First-principles data

PBEsol on rescaled r²SCAN geometries run on titanium nitride TiN [Fm-3m, cubic], free-standing [111] nanowire (d = 1.26 nm), 96 atoms per repeat, as Ti48N48 (remark: not checked against measurements) finished: energy ΔE above the bulk crystalline phase (T = 0 K) = 0.577 eV per atom, excess energy normalized by the nominal surface area at 0 K = 3.10 J m-2
PBEsol on rescaled r²SCAN geometries run on HfSi2 [Cmcm], free-standing 0.97 nm thick (010) film, 6 atomic layers, both faces Si-terminated and cut 2.10 Å above the next Hf layer (remark: not checked against measurements) finished: formation energy per atom relative to the bulk compound at 0 K (chemical potential of excess atoms taken from silicon in the diamond structure) = 0.380 eV per atom, E_excess/A_nominal at 0 K (surplus atoms vs. diamond Si) = 1.85 J m-2
RPBE on rescaled r²SCAN geometries run on niobium phosphide NbP [I4_1md, tetragonal], free-standing (112) slab, 1.75 nm thick,, 16 atomic layers, unlike faces with the top one Nb-terminated (remark: not checked against measurements) finished: energy ΔE above the bulk crystalline phase (T = 0 K) = 0.217 eV per atom, excess energy normalized by the nominal surface area at 0 K = 1.87 J m-2
RPBE on rescaled r²SCAN geometries run on OsSi [Pm-3m], free-standing 0.44 nm diameter [111] nanowire, 6 atoms per repeat, as Os3Si3 (remark: not checked against measurements) finished: energy ΔE above the bulk crystalline phase (T = 0 K) = 1.644 eV per atom, excess energy normalized by the nominal surface area at 0 K = 2.22 J m-2